First-principles data

bare rutile TiO2(110), ordered monolayer of the carboxylic acid C12H24O2 (R-COOH → RCOO* + H*, R = undecyl, H* on a surface anion), 2.61 molecules per nm², 1 per cell by rev-vdW-DF2 (remark: sensitive to the slab's thickness) → number of gauche bonds in the tails 0 per cell, mean number of bonds to the surface 2 per molecule, mean bond length from the molecule's O to the surface's Ti 2.08 Å
unmodified platinum (111), ordered monolayer of the alkyne C14H26 (R-C≡CH → RCC* + ½ H2, R = dodecyl), 5 molecules per nm², 1 per cell by rev-vdW-DF2 → number of gauche bonds in the tails 0 per cell, mean number of bonds to the surface 5 per molecule, mean bond length from the molecule's C to the surface's Pt 2.07 Å
pristine m-WO₃(001), ordered monolayer of the phosphonic acid C11H23O3P (R-PO(OH)2 → RPO3H* + H*, R = undec-10-enyl, H* on a surface anion), 1.84 molecules per nm², 1 per cell by rev-vdW-DF2 (remark: protons moved, so the layer isn't quite the equation's product) → number of gauche bonds in the tails 0 per cell, mean number of bonds to the surface 1 per molecule, bond length from the molecule's O to the surface's W 2.12 Å
unmodified rhenium (0001), ordered monolayer of the amine C4H11N (R-NH2 → RNH2*, R = butyl), 3.81 molecules per nm², 1 per cell by rev-vdW-DF2 → number of gauche bonds in the tails 0 per cell, mean number of bonds to the surface 1 per molecule, bond length from the molecule's N to the surface's Re 2.29 Å
pristine AlN(10-10), ordered monolayer of the phosphonic acid C11H25O3P (R-PO(OH)2 → RPO3H* + H*, R = undecyl, H* on a surface anion), 4.32 molecules per nm², 2 per cell by rev-vdW-DF2 (remark: protons moved, so the layer isn't quite the equation's product; the molecules pull a cation off the surface, and may etch it) → number of gauche bonds in the tails 0 per cell, mean number of bonds to the surface 3 per molecule, mean bond length from the molecule's O to the surface's Al 1.84 Å